DFT results

compound, symmetry, case, theory, remark, substitution energy [eV]
CsLaTe2, "R-3m, #166", "substitutional sulfur on the tellurium site, site fraction 1/14", HSE06 hybrid DFT, -, -0.6
Zr3Zn4Se, "I4/mcm, #140", "substitutional phosphorus on the selenium site, site fraction 1/4", DFT (PBEsol), -, -0.4
Ga2AlAs3, "R3, #146", "substitutional indium on the aluminum site (site 2 of 2), site fraction 1/4", r2SCAN meta-GGA, -, 0.6
zirconium disulfide (ZrS2), "P63mc, #186", "substitutional selenium on the sulfur site (site 1 of 2), site fraction 1/16", DFT-LDA, doubtful: it includes the strain energy of another functional's geometry, 0.5
LaCu4Ga6, P-6m2, "Pb substituting for Ga (12-fold site), 1 in 18", optB88-vdW, doubtful: it includes the strain energy of another functional's geometry, 1.3
NbRhNi2, "Pmmn, #59", "substitutional ruthenium on the rhodium site, site fraction 1/8", HSE06 hybrid DFT, -, 0.5
Ca2LaRuO6, "Pc, #7", "substitutional strontium on the calcium site (6-fold site), site fraction 1/8", r2SCAN meta-GGA, not the ground state, 1.0
Sc5SeS5, "P-1, #2", "substitutional aluminum on the scandium site (site 2 of 3), site fraction 1/15", BEEF-vdW, doubtful: it includes the strain energy of another functional's geometry, 3.1
A15 Mo3Ir, -, "substitutional rhodium on the iridium site, site fraction 1/8", MACE-MPA-0 (machine-learned potential), -, 0.3
Ru3Sn7, "Im-3m, #229", "substitutional iron on the tin site (7-fold site), site fraction 1/28", DFT-LDA, doubtful: it includes the strain energy of another functional's geometry, 2.2
Sc9ZrIn2, P4/mmm, "Y substituting for Sc (site 1 of 4), 1 in 18", DFT (PBEsol), -, 0.3
TiRh7, Fm-3m, "Mg substituting for Ti, 1 in 4", r²SCAN-L, doubtful: it includes the strain energy of another functional's geometry, 1.1
Cs4Cu2SbBi, "Amm2, #38", "substitutional mercury on the copper site, site fraction 1/8", r²SCAN+rVV10, doubtful, 0.0
YSiO, "R-3m, #166", "substitutional antimony on the silicon site, site fraction 1/14", DFT (PBEsol), -, 1.0
CaMg2Ir, "Cmcm, #63", "substitutional indium on the magnesium site, site fraction 1/16", rMS-RPBEl, doubtful: it includes the strain energy of another functional's geometry, -0.4
ordered MgIn0.8Ga0.2, "P4/mmm, #123", "substitutional lead on the indium site (site 2 of 2), site fraction 1/16", r²SCAN+rVV10+SOC, doubtful: it includes the strain energy of another functional's geometry, 0.2